Calculated properties

crystal	symmetry	system	functional	remark	result
ZrSi2-type HfSi2 (001) surface	-	9.1-Å-thick slab	BLYP	-	density of states within about 0.2 eV of the Fermi level 0.357 states/eV per atom
In (100) surface	I4/mmm	8.4-Å-thick slab	rev-vdW-DF2	doubtful	density of states within about 0.2 eV of the Fermi level 0.393 states/eV per atom
FeB (001) surface	Cmcm	4.4-Å-thick slab	PBEsol	-	density of states within about 0.2 eV of the Fermi level 0.867 states/eV per atom; spin polarisation near the Fermi level -49.59 %; largest spin moment on one atom 1.617 μB
Mo3V	Cmmm	-	PBE	-	density of states within about 0.2 eV of the Fermi level 0.542 states/eV per atom; mean Fermi velocity 6.200 10⁵ m/s
Sn2CuCo (10-10) surface	P-3m1	13.8-Å-thick slab	r2SCAN	-	density of states within about 0.2 eV of the Fermi level 0.632 states/eV per atom
L10 ZnNi	-	-	LDA	-	density of states within about 0.2 eV of the Fermi level 0.290 states/eV per atom
CrTiSb2 (10-10) surface	P-3m1	14.0-Å-thick slab	PBEsol	-	density of states within about 0.2 eV of the Fermi level 0.577 states/eV per atom; spin polarisation near the Fermi level 2.86 %; largest spin moment on one atom 2.796 μB
Ga6WTi (010) surface	C2/m	3.8-Å-thick slab	r2SCAN	-	density of states within about 0.2 eV of the Fermi level 0.593 states/eV per atom